We ran r2SCAN on BaNdGaO$_{4}$ (space group No. 19) and found that its mean phonon frequency ⟨ω⟩ for Ba atoms is 104 cm⁻¹, its mean phonon frequency ⟨ω⟩ for Nd atoms is 141 cm⁻¹, its mean phonon frequency ⟨ω⟩ for Ga atoms is 257 cm⁻¹ and its mean phonon frequency ⟨ω⟩ for O atoms is 381 cm⁻¹.
When CuMg2InSe4 (space group Cm) is calculated with r²SCAN+rVV10, the phonon band centre is 163 cm⁻¹, the θ$_{D}$ (from mean phonon frequency) is 313 K, the widest gap in the phonon density of states is 25 cm⁻¹, the ZPE is 30.4 meV per atom and the specific isochoric heat capacity c$_{v}$ at T = 298 K is 0.344 J/(g K).